Simulation summary

Task: estimate the r2SCAN + spin-orbit coupling result for B$_{2}$Fe$_{4}$MnP in I4/mcm.
Answer: orbital moments (spins along c, Mn) 0.020 μB, orbital moments (spins along c, Fe) 0.043 μB, orbital moments (spins along c, B) -0.001 μB, orbital moments (spins along c, P) -0.003 μB, orbital moments (spins along a, Mn) 0.015 μB and orbital moments (spins along a, Fe) 0.039 μB

Q: What does r2SCAN + spin-orbit coupling give for CuMn$_{2}$Rh$_{9}$ in P4/mmm?
A: The orbital moments (spins along a, Mn) is 0.027 μB and the orbital moments (spins along c, Mn) is 0.026 μB.